Ga5AlN3As3 (space group P3m1), +2.4% biaxial strain in the (0001) plane, other dimensions held by HSE06 -> calculated bandgap 0.00 eV
Na4Y2ScInS8 (space group C2/m), +1% biaxial strain in the (100) plane by LDA -> calculated bandgap 0.94 eV
Ga6InAs3Sb4 (space group R3m, #160), -3% biaxial strain parallel to (0001) by HSE06 -> calculated bandgap 0.00 eV
AsO2 (space group Pmna, #53), P = 6 GPa by vdW-DF-C09 -> calculated bandgap 0.00 eV
SnNaBr3 (space group P1, #1), Cm ordered phase, 57% dissimilar pairs by HSE06 -> calculated bandgap 2.61 eV
BiSnSe3 (space group R-3, #148) by r2SCANh -> calculated bandgap 0.81 eV
GdAsO4 (space group I41/a) by r2SCANh -> calculated bandgap 5.88 eV
Zn2CdMg3S6 (space group Cm, #8) by r2SCAN+rVV10 -> calculated bandgap 2.91 eV